With r2SCAN on HSE06 geometries, we obtain for the Sr_Hf-W_Hf associate in HZO in #7 (polar orthorhombic phase, Hf and Zr in alternate (001) planes, charge -2, spin 1, about C1 symmetry, nucleus: O with 2 Zr at 2.08 to 2.35 Å, 1 W at 2.12 Å and 1 Hf at 2.21 Å, 2.12 Å from the atom with the most spin) (remark: in a test radical the isotropic part was over 25% off the all-electron value) a ¹⁷O isotropic hyperfine coupling constant of -2.07 MHz and an axial component of the ¹⁷O hyperfine tensor, (A∥ − A_iso)/2 of 1.97 MHz.
Calculations on the Nb_Zr-H_i associate in baddeleyite (zirconium dioxide) (charge +1, spin 1/2, about C1 symmetry, nucleus: O with 1 H at 1.93 Å, 1 Nb at 2.05 Å and 2 Zr at 2.10 to 2.16 Å, 2.05 Å from the atom with the most spin) with r2SCAN on HSE06 geometries (remark: in a test radical the isotropic part was over 25% off the all-electron value) yield a ¹⁷O isotropic hyperfine coupling constant of -0.94 MHz and an axial component of the ¹⁷O hyperfine tensor, (A∥ − A_iso)/2 of -3.34 MHz.
Calculations on the N_O-Sn_In associate in bixbyite indium(III) oxide (charge +1, spin 1/2, on the In site with 6 O at a mean 2.18 Å, about C1 symmetry, nucleus: O with 4 In at 2.16 to 2.23 Å, 2.81 Å from the atom with the most spin) with hybrid DFT (HSE06) yield a ¹⁷O isotropic hyperfine coupling constant of -12.3 MHz, an axial component of the ¹⁷O hyperfine tensor, (A∥ − A_iso)/2 of -8.02 MHz, a nuclear quadrupole coupling constant of ¹⁷O of 0.98 MHz, a nuclear quadrupole coupling asymmetry η of 0.34, a local spin population from Voronoi analysis of 0.044 electrons and a l = 0 projected spin population in the atom's PAW sphere of 0.002 electrons.
With PBEsol on HSE06 geometries, we obtain for the Li_Zn-V_O associate in wurtzite zinc(II) oxide (charge 0, spin 1/2, about Cs symmetry, nucleus: O with 4 Zn at 1.95 to 1.99 Å, 1.95 Å from the atom with the most spin, mean of 2 alike) (remark: this charge is never the stable one) a ¹⁷O isotropic hyperfine coupling constant of -18.3 MHz, an axial component of the ¹⁷O hyperfine tensor, (A∥ − A_iso)/2 of -3.31 MHz, a nuclear quadrupole coupling constant of ¹⁷O of -0.93 MHz and a local spin population from Voronoi analysis of 0.024 electrons.
Calculations on the Al_Ge-Ga_Ge associate in tetragonal germania (charge 0, spin 1, about Cs symmetry, nucleus: O with 2 Ge at 1.97 to 2.01 Å and 1 Ga at 2.06 Å, 3.0 Å from the atom with the most spin) with r2SCAN on HSE06 geometries (remark: in a test radical the isotropic part was over 25% off the all-electron value) yield a ¹⁷O isotropic hyperfine coupling constant of -32.2 MHz and an axial component of the ¹⁷O hyperfine tensor, (A∥ − A_iso)/2 of -41.7 MHz.
Calculations on Re on Al's site in alpha-Al2O3 in R-3c (charge +1, spin 3/2, about C3 symmetry, nucleus: O with 3 Al at 1.86 to 2.01 Å and 1 Re at 1.98 Å, 1.98 Å from the atom with the most spin, mean of 3 alike) with DD-PBE0 on HSE06 geometries yield a ¹⁷O isotropic hyperfine coupling constant of -1.92 MHz, an axial component of the ¹⁷O hyperfine tensor, (A∥ − A_iso)/2 of 3.25 MHz and a local spin population from Voronoi analysis of 0.126 electrons.
Calculations on the P_Si-S_O associate in α-quartz silicon dioxide (charge 0, spin 1/2, about C1 symmetry, nucleus: O with 1 P at 1.59 Å and 1 Si at 1.64 Å, 1.59 Å from the atom with the most spin) with hybrid DFT (HSE06) (remark: this charge is never the stable one) yield a ¹⁷O isotropic hyperfine coupling constant of -10.6 MHz, an axial component of the ¹⁷O hyperfine tensor, (A∥ − A_iso)/2 of -2.90 MHz, a nuclear quadrupole coupling constant of ¹⁷O of -7.41 MHz, a nuclear quadrupole coupling asymmetry η of 0.13, a local spin population from Voronoi analysis of 0.014 electrons and a l = 0 projected spin population in the atom's PAW sphere of 0.001 electrons.
Calculations on the Ca_Ga-Ga_i associate in beta-gallium(III) oxide (charge +1, spin 1/2, on the Ga site with 6 O at a mean 2.00 Å, about C1 symmetry, nucleus: O with 4 Ga at 1.89 to 2.11 Å, 1.89 Å from the atom with the most spin) with r2SCAN on HSE06 geometries (remark: this charge is never the stable one; in a test radical the isotropic part was over 25% off the all-electron value) yield a ¹⁷O isotropic hyperfine coupling constant of -75.3 MHz and an axial component of the ¹⁷O hyperfine tensor, (A∥ − A_iso)/2 of -9.74 MHz.